the reaction CHNH* → HCN* + H* on Si-terminated NiSi2(111) by harmonic transition-state theory on optB88-vdW//rev-vdW-DF2 (remark: the same calculation in rev-vdW-DF2 missed its lab check on barriers) -> log10 of the forward rate constant in s⁻¹ (200 °C) -2.0, log10 of the forward rate constant in s⁻¹ (300 °C) 0.6, log10 of the forward rate constant in s⁻¹ (400 °C) 2.4, log10 of the backward rate constant in s⁻¹ (300 °C, per site at unit coverages) 1.7